1. Ga₅AlP₅As (P1), neutral P antisite on the Ga site (site 4 of 5), 24-atom supercell: DFT (PBEsol) theoretical gap between filled and empty levels 0.000 eV
2. K2CdPbO4 (P2/m), neutral H interstitial, 32-atom cell, from the pure elements: MS0 (remark: doubtful: it includes the strain energy of another functional's geometry) formation energy 0.1 eV
3. CsK₂AsO₄(100) surface (I-42m), thickness t = 15.9 Å: HSE03 theoretical smallest direct gap 4.194 eV
4. Rh3CuGa4 (I4/mmm), (100) surface, 4.0 Å film: HSE06 hybrid DFT (remark: doubtful: it includes the strain energy of another functional's geometry) surface energy 1.4 J/m²
5. SrPd₂ZnGa (I-4m2), neutral vacant Pd site, 25-atom supercell: r2SCAN meta-GGA density of states within about 0.4 eV of the Fermi level 0.426 states/eV per atom
6. VPt5Ni6 (Immm), neutral Ni vacancy (next to 4 Ni, 6 Pt and 2 V), 36-atom cell: r2SCAN meta-GGA mean outward shift of the defect site's first shell of neighbours -0.034 Å, largest shift of a host atom 0.096 Å
7. V₂Mo₇ (P-3m1): r2SCAN meta-GGA lattice constant a 4.394 Å, lattice constant c 8.118 Å
8. ordered InSb₀.₅P₀.₅ (P-4m2): r2SCAN meta-GGA shear modulus (Hill average) 26.48 GPa, Young's modulus (Hill average) 68.14 GPa, energy of mixing from InP and InSb in the F-43m structure 55.04 meV/atom, Poisson's ratio (Hill average) 0.287, longitudinal speed of sound in a polycrystal 4.106 km/s, transverse speed of sound in a polycrystal 2.245 km/s
9. CsRbTlBi, (010)-oriented film, ~9 Å thick, indexed on the ordered crystal's axes: DFT (PBEsol) lattice constant a 4.777 Å, lattice constant b 11.46 Å, mean distance to the nearest neighbour 3.361 Å, height between the outermost atoms 7.335 Å
10. CrF₅ (chromium pentafluoride) (Pbcm): M08-HX theoretical gap between filled and empty levels 7.014 eV, largest spin moment on one atom 1.138 μB
11. BaPb₂S₃ (P-3m1), neutral vacant Pb site, 24-atom supercell: GLLB-SC theoretical widest gap near the Fermi level 1.486 eV, theoretical gap between filled and empty levels 0.559 eV
12. VSiTe (P4/nmm), Se substituting for Te, 1 out of 8: HSE06+D3(BJ) substitution energy -0.4 eV
13. chalcopyrite copper indium diselenide (I-42d), W substituting for In, 1 out of 10: r2SCAN meta-GGA theoretical gap between filled and empty levels 0.000 eV
14. Fe₃Al₂Si₃ (P-1), Co substituting for Al (15-fold site), 1 out of 8: r2SCAN meta-GGA net spin moment of the cell 4 μB, largest spin moment on one atom 2.083 μB
15. LaMn₁₂ (I4/mmm), neutral vacant Mn site (10-fold site), manganese-rich, 26 atoms/cell: DFT (PBEsol) (remark: doubtful) formation energy 2.1 eV
16. CaPtAs(110) surface (Pmc2₁), thickness t = 7.8 Å: HSE06 hybrid DFT theoretical smallest direct gap 0.508 eV
17. YInI₆, neutral vacant I site in a sheet, 32-atom supercell: HSE12s ionization potential 5.5 eV
18. Zr5NbC6 (C2/m), Si substituting for C (site 2 of 2), 1 in 18: N12 density of states within about 0.4 eV of the Fermi level 0.233 states/eV per atom
19. MgPt₆Sn (P4/mmm), neutral Mg antisite on the Sn site, 32-atom simulation cell, with respect to the elemental phases: DFT-LDA (remark: doubtful: it includes the strain energy of another functional's geometry) formation energy -0.6 eV
20. La₂CoNiO₅ (P-1): HSE06 hybrid DFT net magnetic moment 0.3 μB per atom
21. TiMo₂Al (F-43m): rev-vdW-DF2 density of states within about 0.4 eV of the Fermi level 0.919 states/eV per atom
22. RuTlOCl₄, S substituting for Cl in a sheet, 1 out of 16: PET-OMAD-S (machine-learned potential) substitution energy 1.1 eV
23. TaCo₃(10-10) surface (P6₃/mmc), thickness t = 8.8 Å: r2SCAN meta-GGA surface energy 2.5 J/m²
24. Y₂CuTe(110) surface (Cmcm), thickness t = 7.9 Å: r2SCAN meta-GGA mean distance to the nearest neighbour 2.906 Å, distance between the film's outermost nuclei 7.178 Å, shortest distance between two atoms 2.779 Å